According to r2SCAN+rVV10, a ferroelectric Pca2_1 HfO2(001) film sandwiched between O-terminated RuO2(100) electrodes under short-circuit conditions (8 cation planes thick, rutile RuO2 strained to fit the film, abrupt single-domain model, polarization counted from cubic fluorite, polarized from bottom to top, with one O moved from the film's outermost layer into the electrode at the bottom interface, one per 79 Å², neutral cell, planes counted from the interface that the polarization points away from) (remark: not checked against measurements; an electrode reconstructed) has an average cation Bader charge in cation layer 1 of 2.63 e, an average cation Bader charge in cation layer 2 of 2.66 e, an average cation Bader charge in cation layer 3 of 2.66 e, an average cation Bader charge in cation layer 4 of 2.66 e, an average cation Bader charge in cation layer 5 of 2.66 e and an average cation Bader charge in cation layer 6 of 2.65 e.

At the HSE06 hybrid DFT level, C on O's site next to interstitial K in α-quartz SiO2 (space group P3221) (in its lowest form at each charge) (remark: the supercell may bias an open shell's anisotropy; depends on the cell's size; not checked against measurements) shows a lowest principal value of the defect elastic dipole, q = +1, Fermi energy at the valence-band maximum (expansion positive) of 3.4 eV, a middle eigenvalue of the elastic dipole tensor, charge state +1, EF at the valence band maximum (positive for lattice expansion) of 7.3 eV and a largest principal value of the elastic dipole tensor in charge state +1 with the Fermi level at the VBM (positive for lattice expansion) of 13.6 eV.